Relaxed structures from a DFT study of the etch step (*N)3Si(OH) + H2O(g) + H2O(g) → (*N)2Si(OH)2 + *NH + H2O(g) (H2O breaking the Si-N back bond, with a second H2O as the proton's relay) on amorphous Si3N4 with 4.3 NH2 and 4.3 NH per nm²

They can include metastable forms, forms that only their symmetry keeps from distorting, and reference structures, such as a clean host or a free molecule. Many lattices were held, and may come from another functional. Learned potentials proposed many of the starting structures, and made any amorphous part.

A slab (29 H, 45 N, 2 O and 31 Si atoms), relaxed in r2SCAN+rVV10 with the first 39 atoms held:
107
Lattice="10.7284 0 0 0.5929 10.8538 0 0 0 25" pbc="T T F"
H 2.188 4.547 6
H 5.754 2.33 6.18
H 10.494 4.261 6.169
H 3.997 7.335 6.398
H 6.981 8.052 6.418
H 3.483 2.948 6.589
H 6.258 10.457 6.727
H 5.228 4.859 6.786
Si 1.007 4.577 6.898
H 1.956 8.568 7.009
H 10.335 1.802 7.179
N 3.734 6.919 7.282
Si 5.192 1.868 7.478
N 3.711 2.662 7.536
N 8.811 6.255 7.483
H 2.967 10.382 7.474
N 5.474 0.144 7.553
H 8.732 0.884 7.606
H 11.187 8.916 7.608
N 0.959 6.191 7.706
Si 7.428 7.49 7.714
N 8.138 0.096 7.828
Si 4.791 5.75 7.882
Si 2.231 7.385 7.867
N 10.335 8.554 8.019
N 1.193 3.546 8.275
Si 10.277 6.88 8.401
N 3.258 10.443 8.433
Si 10.619 2.415 8.501
N 6.178 6.616 8.522
Si 6.697 0.455 8.707
N 6.376 2.136 8.839
Si 2.889 3.427 8.774
Si 9.291 9.658 8.783
Si 8.696 4.95 8.914
N 7.897 8.588 8.904
N 9.094 3.269 8.985
N 3.942 4.813 9.137
N 2.371 7.853 9.543
Si 2.256 0.787 9.62
N 0.539 1.144 9.562
Si 3.493 9.257 9.628
Si 7.486 3.029 9.841
N 9.81 5.974 9.779
N 7.282 4.743 9.9
N 3.043 2.268 10.014
N 4.991 8.628 10.003
Si 6.65 8.922 10.045
Si 6.453 6.214 10.219
N 7.114 10.531 10.345
N 9.654 10.528 10.317
Si 3.979 5.107 10.814
N 3.424 10.551 10.807
Si 10.532 0.276 10.907
H 0.27 3.673 10.988
Si 1.995 7.083 11.136
N 7.063 7.603 11.105
N 5.053 6.295 11.258
N 7.732 2.403 11.444
N 2.406 5.383 11.433
Si 10.056 5.732 11.443
N 4.738 3.766 11.499
Si 8.437 10.331 11.514
Si 3.711 2.455 11.596
N 10.286 4.032 11.616
Si 4.722 7.959 11.625
N 0.966 9.695 11.62
N 0.402 7.05 11.735
N 4.758 1.245 12.193
N 3.054 8.029 12.164
N 10.523 1.403 12.259
Si 9.341 2.733 12.254
Si 4.371 10.712 12.265
H 5.153 4.023 12.389
Si 10.659 8.56 12.42
N 8.984 8.861 12.375
Si 6.434 1.736 12.545
N 8.776 6.035 12.536
Si 7.953 7.506 12.549
N 5.263 9.291 12.605
N 2.392 2.794 12.702
N 7.397 0.371 12.907
Si 2.138 9.41 12.853
Si 2.283 4.513 12.969
Si 1.309 1.52 13.22
H 8.599 5.31 13.226
N 2.333 0.046 13.302
H 5.814 9.145 13.445
H 7.915 10.672 13.749
N 6.169 2.77 13.885
N 8.934 3.236 13.861
O 1.021 4.934 13.923
O 3.627 4.908 13.876
N 0.881 8.788 13.879
N 7.047 7.629 14.03
H 6.785 3.539 14.101
H 3.65 5.852 14.07
H 5.229 2.918 14.22
H 6.446 6.84 14.243
H 8.419 2.558 14.412
H 9.774 3.468 14.377
H 0.852 4.194 14.533
H 1.018 8.035 14.54
N 0.815 2.017 14.815
H 7.633 7.799 14.84
H 10.756 1.49 15.178
H 1.575 1.924 15.482

A slab (29 H, 45 N, 2 O and 31 Si atoms), relaxed in r2SCAN+rVV10 with the first 39 atoms held:
107
Lattice="10.7284 0 0 0.5929 10.8538 0 0 0 25" pbc="T T F"
H 2.188 4.547 6
H 5.754 2.33 6.18
H 10.494 4.261 6.169
H 3.997 7.335 6.398
H 6.981 8.052 6.418
H 3.483 2.948 6.589
H 6.258 10.457 6.727
H 5.228 4.859 6.786
Si 1.007 4.577 6.898
H 1.956 8.568 7.009
H 10.335 1.802 7.179
N 3.734 6.919 7.282
Si 5.192 1.868 7.478
N 3.711 2.662 7.536
N 8.811 6.255 7.483
H 2.967 10.382 7.474
N 5.474 0.144 7.553
H 8.732 0.884 7.606
H 11.187 8.916 7.608
N 0.959 6.191 7.706
Si 7.428 7.49 7.714
N 8.138 0.096 7.828
Si 4.791 5.75 7.882
Si 2.231 7.385 7.867
N 10.335 8.554 8.019
N 1.193 3.546 8.275
Si 10.277 6.88 8.401
N 3.258 10.443 8.433
Si 10.619 2.415 8.501
N 6.178 6.616 8.522
Si 6.697 0.455 8.707
N 6.376 2.136 8.839
Si 2.889 3.427 8.774
Si 9.291 9.658 8.783
Si 8.696 4.95 8.914
N 7.897 8.588 8.904
N 9.094 3.269 8.985
N 3.942 4.813 9.137
N 2.371 7.853 9.543
Si 2.257 0.787 9.62
N 0.539 1.144 9.563
Si 3.493 9.257 9.628
Si 7.485 3.029 9.842
N 9.81 5.975 9.779
N 7.282 4.744 9.901
N 3.045 2.267 10.014
N 4.991 8.629 10.002
Si 6.649 8.923 10.044
Si 6.452 6.213 10.219
N 7.115 10.531 10.345
N 9.655 10.528 10.316
Si 3.978 5.106 10.815
N 3.425 10.551 10.807
Si 10.532 0.277 10.908
H 0.268 3.675 10.983
Si 1.995 7.083 11.136
N 7.058 7.604 11.107
N 5.052 6.294 11.257
N 7.732 2.401 11.443
N 2.405 5.382 11.434
Si 10.057 5.733 11.442
N 4.74 3.766 11.498
Si 8.439 10.331 11.513
Si 3.713 2.454 11.595
N 10.284 4.033 11.613
Si 4.724 7.959 11.624
N 0.967 9.696 11.621
N 0.404 7.049 11.737
N 4.759 1.243 12.191
N 3.055 8.03 12.164
N 10.522 1.405 12.26
Si 9.341 2.735 12.253
Si 4.372 10.712 12.266
H 5.155 4.022 12.388
Si 10.66 8.56 12.42
N 8.985 8.86 12.372
Si 6.435 1.735 12.546
N 8.779 6.038 12.537
Si 7.953 7.507 12.548
N 5.262 9.291 12.607
N 2.395 2.792 12.702
N 7.399 0.37 12.908
Si 2.139 9.41 12.853
Si 2.281 4.509 12.97
Si 1.309 1.52 13.221
H 8.578 5.305 13.21
N 2.334 0.046 13.303
H 5.822 9.149 13.442
H 7.916 10.669 13.749
N 6.167 2.766 13.886
N 8.929 3.252 13.854
O 1.017 4.907 13.932
O 3.623 4.916 13.874
N 0.881 8.788 13.879
H 3.654 5.866 14.04
N 7.049 7.631 14.031
H 6.789 3.528 14.11
H 5.227 2.915 14.222
H 6.424 6.856 14.229
H 8.449 2.571 14.431
H 9.751 3.563 14.356
H 0.864 4.147 14.526
H 1.017 8.035 14.541
N 0.816 2.02 14.815
H 7.645 7.761 14.842
H 10.734 1.523 15.169
H 1.566 1.903 15.49
